First-principles data

Q: What does PBE give for CdHg$_5$Se$_6$ (space group Pm, #6) (remark: doubtful)?
A: The Hill-averaged shear modulus G$_H$ is 11.00 GPa, the Hill Young's modulus E$_H$ is 30.40 GPa, the Hill-averaged Poisson ratio is 0.382, the longitudinal sound velocity v$_l$ (polycrystalline) is 2.825 km/s, the polycrystalline transverse sound velocity is 1.236 km/s and the Debye temperature from elastic constants is 132.9 K.

Task: estimate the PET-MAD-S 1.6 (machine-learned potential) result for TaMoCSi (space group R3m).
Answer: Hill-averaged shear modulus G$_H$ 90.18 GPa, Hill Young's modulus E$_H$ 236.6 GPa, elastic stiffness coefficient c$_{11}$ 292.8 GPa, elastic stiffness coefficient c$_{12}$ 137.0 GPa, elastic stiffness coefficient c$_{13}$ 168.2 GPa and elastic stiffness coefficient c$_{33}$ 382.2 GPa